First-principles data

With LDA, we obtain for Mg-doped wurtzite ZnO with Mg on 16.7% of cation sites (Zn40Mg8O48 SQS (one configuration), (0001) film strained biaxially by +2%, homogeneous +P to -P or reverse switching through the layered hexagonal structure) a half of the polarisation reversal 2P_s along the c-axis of 77.5 μC cm⁻².

With r2SCAN, we obtain for w-Zn0.67Mg0.33O with 12.5% Ga and 6.25% compensating vacancies on the cation sublattice (zero stress, single Zn23Mg16Ga6O48 SQS, homogeneous polarization switching via the nonpolar h-BN-like phase) a half of the polarisation reversal 2P_s along the c-axis of 74.0 μC cm⁻².

With r2SCAN, we obtain for Mg-doped wurtzite ZnO with Mg on 58.3% of cation sites (zero stress, single Mg28Zn20O48 SQS, homogeneous polarization switching via the nonpolar h-BN-like phase) a half of the polarisation reversal 2P_s along the c-axis of 79.6 μC cm⁻².

With r2SCAN, we obtain for wurtzite GaN with Sc on 41.7% of the cation sites ((0001) film at +1% biaxial strain, one quasi-random Ga28Sc20N48 cell, uniform polarization reversal through the layered hexagonal structure) a half of the polarisation reversal 2P_s along the c-axis of 106.0 μC cm⁻².

Calculations on Sc-doped wurtzite GaN with Sc on 50% of cation sites, filling adjacent (0001) planes one after another (stress-free Ga24Sc24N48 supercell, coherent polarization reversal via the layered hexagonal structure) with LDA yield a half of the polarisation reversal 2P_s along the c-axis of 116.5 μC cm⁻².

With LDA, we obtain for Gd-doped wurtzite Al0.67Sc0.33N with Gd on 16.7% of cation sites (zero stress, single Al24Sc16Gd8N48 SQS, homogeneous polarization switching via the nonpolar h-BN-like phase) a half of the polarisation reversal 2P_s along the c-axis of 89.7 μC cm⁻².

With r2SCAN+rVV10, we obtain for Sc-doped wurtzite AlN with Sc on 16.7% of cation sites (Al40Sc8N48 SQS (one configuration), (0001) film strained biaxially by +2%, homogeneous +P to -P or reverse switching through the layered hexagonal structure) a half of the polarisation reversal 2P_s along the c-axis of 111.9 μC cm⁻², a mean anion displacement relative to the cations of 1.022 angstrom and a path-averaged effective charge of an anion of -3.05 e.

Calculations on Sc-doped wurtzite AlN with Sc on 41.7% of cation sites (Al28Sc20N48 SQS (one configuration), (0001) film strained biaxially by +3%, homogeneous +P to -P or reverse switching through the layered hexagonal structure) with PBEsol yield a half of the polarisation reversal 2P_s along the c-axis of 52.1 μC cm⁻².

Calculations on Ga-doped wurtzite Al0.67Sc0.33N with Ga on 8.33% of cation sites (Al28Sc16Ga4N48 SQS (one configuration), (0001) film strained biaxially by +3%, homogeneous +P to -P or reverse switching through the layered hexagonal structure) with r2SCAN yield a half of the polarisation reversal 2P_s along the c-axis of 90.1 μC cm⁻².

With PBEsol, we obtain for Gd-doped wurtzite Al0.83Sc0.17N with Gd on 8.33% of cation sites (zero stress, single Al36Sc8Gd4N48 SQS, homogeneous polarization switching via the nonpolar h-BN-like phase) a half of the polarisation reversal 2P_s along the c-axis of 114.3 μC cm⁻².

Calculations on Y-doped wurtzite GaN with Y on 8.33% of cation sites (Ga44Y4N48 SQS (one configuration), (0001) film strained biaxially by +3%, homogeneous +P to -P or reverse switching through the layered hexagonal structure) with r2SCAN+rVV10 yield a half of the polarisation reversal 2P_s along the c-axis of 115.2 μC cm⁻², a mean anion displacement relative to the cations of 1.142 angstrom and a path-averaged effective charge of an anion of -3.09 e.

With r2SCAN, we obtain for wurtzite-type GaN ((0001) film strained biaxially by 0%, single-domain switching through the nonpolar layered hexagonal structure) a half of the polarisation reversal 2P_s along the c-axis of 133.6 μC cm⁻².

Calculations on wurtzite ZnO with Mg on 33.3% of the cation sites ((0001) film at -2% biaxial strain, one quasi-random Zn32Mg16O48 cell, uniform polarization reversal through the layered hexagonal structure) with r2SCAN+rVV10 yield a half of the polarisation reversal 2P_s along the c-axis of 91.5 μC cm⁻², a mean anion displacement relative to the cations of 1.341 angstrom and a path-averaged effective charge of an anion of -1.96 e.

With LDA, we obtain for Ga-doped wurtzite Al0.75Sc0.25N with Ga on 8.33% of cation sites (Al32Sc12Ga4N48 SQS (one configuration), (0001) film strained biaxially by -2%, homogeneous +P to -P or reverse switching through the layered hexagonal structure) a half of the polarisation reversal 2P_s along the c-axis of 130.8 μC cm⁻².

Calculations on B-doped wurtzite AlN with B on 16.7% of cation sites (Al40B8N48 SQS (one configuration), (0001) film strained biaxially by +2%, homogeneous +P to -P or reverse switching through the layered hexagonal structure) with LDA yield a half of the polarisation reversal 2P_s along the c-axis of 134.6 μC cm⁻².

With r2SCAN+rVV10, we obtain for Y-doped wurtzite Al0.83Sc0.17N with Y on 2.08% of cation sites (zero stress, single Al39Sc8YN48 SQS, homogeneous polarization switching via the nonpolar h-BN-like phase) a half of the polarisation reversal 2P_s along the c-axis of 122.7 μC cm⁻², a mean anion displacement relative to the cations of 1.138 angstrom and a path-averaged effective charge of an anion of -2.98 e.

With PBEsol, we obtain for wurtzite Al0.67Sc0.33N with 6.25% Mg on the cation sublattice compensated by V_N on 2.08% of N sites (zero stress, single Al29Sc16Mg3N47 SQS, homogeneous polarization switching via the nonpolar h-BN-like phase) a half of the polarisation reversal 2P_s along the c-axis of 100.8 μC cm⁻².

Calculations on Al-doped wurtzite Ga0.75Sc0.25N with Al on 8.33% of cation sites (zero stress, single Ga32Sc12Al4N48 SQS, homogeneous polarization switching via the nonpolar h-BN-like phase) with LDA yield a half of the polarisation reversal 2P_s along the c-axis of 123.2 μC cm⁻².

Calculations on B-doped wurtzite AlN with B on 8.33% of cation sites (Al44B4N48 SQS (one configuration), (0001) film strained biaxially by -1%, homogeneous +P to -P or reverse switching through the layered hexagonal structure) with r2SCAN yield a half of the polarisation reversal 2P_s along the c-axis of 143.2 μC cm⁻².

Calculations on Sc-doped wurtzite AlN with Sc on 33.3% of cation sites (Al32Sc16N48 SQS (one configuration), (0001) film strained biaxially by 0%, homogeneous +P to -P or reverse switching through the layered hexagonal structure) with r2SCAN yield a half of the polarisation reversal 2P_s along the c-axis of 111.3 μC cm⁻².

With r2SCAN, we obtain for wurtzite AlN with Sc on 8.33% of the cation sites ((0001) film at +2% biaxial strain, one quasi-random Al44Sc4N48 cell, uniform polarization reversal through the layered hexagonal structure) a half of the polarisation reversal 2P_s along the c-axis of 119.2 μC cm⁻².

With LDA, we obtain for Y-doped wurtzite Al0.83Sc0.17N with Y on 4.17% of cation sites (zero stress, single Al38Sc8Y2N48 SQS, homogeneous polarization switching via the nonpolar h-BN-like phase) a half of the polarisation reversal 2P_s along the c-axis of 120.7 μC cm⁻².

With PBEsol, we obtain for Gd-doped wurtzite GaN with Gd on 16.7% of cation sites (Ga40Gd8N48 SQS (one configuration), (0001) film strained biaxially by -2%, homogeneous +P to -P or reverse switching through the layered hexagonal structure) a half of the polarisation reversal 2P_s along the c-axis of 129.7 μC cm⁻².

Calculations on Y-doped wurtzite Al0.67Sc0.33N with Y on 4.17% of cation sites (zero stress, single Al30Sc16Y2N48 SQS, homogeneous polarization switching via the nonpolar h-BN-like phase) with LDA yield a half of the polarisation reversal 2P_s along the c-axis of 103.1 μC cm⁻².

Calculations on Sc-doped wurtzite AlN with Sc on 25% of cation sites (Al36Sc12N48 SQS (one configuration), (0001) film strained biaxially by +1%, homogeneous +P to -P or reverse switching through the layered hexagonal structure) with r2SCAN+rVV10 yield a half of the polarisation reversal 2P_s along the c-axis of 110.6 μC cm⁻², a mean anion displacement relative to the cations of 1.029 angstrom and a path-averaged effective charge of an anion of -3.04 e.

Calculations on ferroelectric Pca21-phase ZrO2 with uncompensated V_O (3.12% of O sites) (stress-free Zr32O62 supercell, uniform polarization switching with interchange of the polar and nonpolar layers) with r2SCAN+rVV10 (remark: not checked against measurements; an electronic state is unsure) yield a half of the polarisation reversal 2P_s along the c-axis of 54.9 μC cm⁻².

With PBEsol, we obtain for wurtzite-type AlN ((0001) film strained biaxially by +3%, single-domain switching through the nonpolar layered hexagonal structure) a half of the polarisation reversal 2P_s along the c-axis of 119.1 μC cm⁻².

With r2SCAN+rVV10, we obtain for Gd-doped wurtzite AlN with Gd on 16.7% of cation sites (zero stress, single Al40Gd8N48 SQS, homogeneous polarization switching via the nonpolar h-BN-like phase) a half of the polarisation reversal 2P_s along the c-axis of 121.2 μC cm⁻², a mean anion displacement relative to the cations of 1.170 angstrom and a path-averaged effective charge of an anion of -2.98 e.

Calculations on Sc-doped wurtzite GaN with Sc on 33.3% of cation sites (zero stress, single Ga32Sc16N48 SQS, homogeneous polarization switching via the nonpolar h-BN-like phase) with PBEsol yield a half of the polarisation reversal 2P_s along the c-axis of 116.8 μC cm⁻².

Calculations on wurtzite AlN doped with B (25% of all cation sites), with the dopants restricted to alternating c-planes (stress-free Al36B12N48 supercell, coherent polarization reversal via the layered hexagonal structure) with LDA yield a half of the polarisation reversal 2P_s along the c-axis of 152.1 μC cm⁻².

Calculations on wurtzite Al0.75Sc0.25N with substitutional Mg (4.17% of cations) and substitutional O (4.17% of anions) (zero stress, single Al34Sc12Mg2N46O2 SQS, homogeneous polarization switching via the nonpolar h-BN-like phase) with PBEsol yield a half of the polarisation reversal 2P_s along the c-axis of 112.7 μC cm⁻².

With r2SCAN, we obtain for Gd-doped wurtzite GaN with Gd on 16.7% of cation sites (zero stress, single Ga40Gd8N48 SQS, homogeneous polarization switching via the nonpolar h-BN-like phase) a half of the polarisation reversal 2P_s along the c-axis of 120.2 μC cm⁻².